Simulation summary

crystal  method  net magnetic moment [μB per atom]
rhombohedral perovskite LaCuO<sub>3</sub>  r²SCAN  0.00